Computed values

With rev-vdW-DF2, we obtain for the band of the bend of CH bonded to two C and Ir (mixed with the C-C stretch of CH2 bonded to two C; the 5th highest in wavenumber of 8 such; 2 modes per cell) at the reacting site after the step O-H* + Ir(EtCp)(cod) → O-Ir(cod)* + EtCpH (cod = 1,5-cyclooctadiene) on α-cristobalite SiO2(101) with a single-silanol density of 4.9 nm⁻² (1.6 nm² per periodic cell) (remark: such values missed their lab check in r2SCAN+rVV10; the product may have lower forms) an intensity-weighted average harmonic wavenumber of 961 1/cm.